According to r²SCAN, the Ca_Zr-La_Zr complex in monoclinic ZrO2 (remark: the host may rearrange around Ca_Zr–La_Zr(0); the host may rearrange around Ca_Zr–La_Zr(-1)) has a charge-state transition level (−/0) referenced to the VBM of 0.13 eV.
At the r2SCAN with HSE06 band edges level, Se on P's site in Sr3P14 in P21/c (site 4e at 0.43 0.55 0.82) (remark: further charges may be stable) shows a charge-state transition level (0/+) referenced to the VBM of 1.56 eV, a charge-state transition level (0/+) under the CBM of 0.98 eV, a charge-state transition level (−/0) referenced to the VBM of 1.80 eV and a charge-state transition level (−/0) under the CBM of 0.74 eV.
According to r2SCAN with HSE06 band edges, a W_i center in ZnWN2 in No. 194 (remark: further charges may be stable) has a charge-state transition level (+/2+) referenced to the VBM of 0.55 eV, a charge-state transition level (+/2+) under the CBM of 0.41 eV, a charge-state transition level (0/+) referenced to the VBM of 0.80 eV and a charge-state transition level (0/+) under the CBM of 0.16 eV.
According to r2SCAN+rVV10 with HSE06 band edges, a S_F center in Sb2F7 in No. 11 (site 2e at 0.34 0.25 0.62) (remark: further charges may be stable) has a charge-state transition level (+/3+) referenced to the VBM of 1.42 eV, a charge-state transition level (+/3+) under the CBM of 3.93 eV, a charge-state transition level (0/+) referenced to the VBM of 1.96 eV, a charge-state transition level (0/+) under the CBM of 3.39 eV, a charge-state transition level (−/0) referenced to the VBM of 2.41 eV and a charge-state transition level (−/0) under the CBM of 2.94 eV.
According to HSE, a H_i center in KInBr3 in No. 147 (remark: further charges may be stable) has a charge-state transition level (−/+) referenced to the VBM of 2.38 eV and a charge-state transition level (−/+) under the CBM of 0.95 eV.
At the DD-RSH-CAM level, a H_i center in AuGaS2 in No. 9 shows a charge-state transition level (−/+) referenced to the VBM of 1.73 eV and a charge-state transition level (−/+) under the CBM of 0.87 eV.
At the r2SCAN with HSE06 band edges level, a C_O center in CdSO4·H2O in No. 14 (site 4e at 0.11 0.74 0.61) shows a charge-state transition level (+/2+) referenced to the VBM of 1.94 eV, a charge-state transition level (+/2+) under the CBM of 3.68 eV, a charge-state transition level (0/+) referenced to the VBM of 2.75 eV, a charge-state transition level (0/+) under the CBM of 2.87 eV, a charge-state transition level (−/0) referenced to the VBM of 3.69 eV and a charge-state transition level (−/0) under the CBM of 1.93 eV.
According to r2SCAN+rVV10 with HSE06 band edges, a V_Bi center in Bi4GeSe7 in No. 164 (site 2d at 1/3 2/3 0.15) (remark: By its imaginary polar vibration the perfect crystal would distort at 0 K, and these numbers are for the undistorted form) has a charge-state transition level (3−/+) referenced to the VBM of 0.15 eV and a charge-state transition level (3−/+) under the CBM of 0.70 eV.
At the PBE0 level, the F_O-W_In complex in InGaZnO4 in No. 10 (an ordered alloy) (remark: F_O–W_In(+4) may not be converged) shows a charge-state transition level (3+/4+) referenced to the VBM of 2.03 eV.
According to r2SCAN with HSE06 band edges, a Ni_Sc center in Ni2Sc2O7 in No. 227 has a charge-state transition level (0/+) referenced to the VBM of 0.71 eV, a charge-state transition level (0/+) under the CBM of 1.30 eV, a charge-state transition level (−/0) referenced to the VBM of 1.41 eV and a charge-state transition level (−/0) under the CBM of 0.59 eV.
According to DD-RSH-CAM, Cu on Ba's site in BaCu2GeS4 in P3121 has a charge-state transition level (−/0) referenced to the VBM of 0.91 eV and a charge-state transition level (−/0) under the CBM of 2.16 eV.
According to DD-RSH-CAM, interstitial Ga in Sr5Ga6O14 in P21/c has a charge-state transition level (+/3+) referenced to the VBM of 4.28 eV and a charge-state transition level (+/3+) under the CBM of 2.35 eV.
According to HSE, a Zr_La center in LaCuOS in No. 129 has a charge-state transition level (0/+) referenced to the VBM of 1.61 eV, a charge-state transition level (0/+) under the CBM of 1.28 eV, a charge-state transition level (−/0) referenced to the VBM of 2.02 eV and a charge-state transition level (−/0) under the CBM of 0.88 eV.
At the r2SCAN with HSE06 band edges level, N on O's site in MgTe2O5 in Pbcn (site 4c at 0 0.44 0.25) (remark: further charges may be stable) shows a charge-state transition level (−/0) referenced to the VBM of 0.57 eV and a charge-state transition level (−/0) under the CBM of 2.80 eV.
According to r2SCAN with HSE06 band edges, Cl on O's site in La3Mo4O16F in P-1 (site 2i at 0.45 0.83 0.0) (remark: further charges may be stable) has a charge-state transition level (0/+) referenced to the VBM of 3.83 eV and a charge-state transition level (0/+) under the CBM of 1.26 eV.
At the HSE level, a V_O center in CaH2P2O7 in No. 15 (site 8f at 0.09 0.24 0.6) (remark: further charges may be stable) shows a charge-state transition level (0/2+) referenced to the VBM of 3.02 eV and a charge-state transition level (0/2+) under the CBM of 4.68 eV.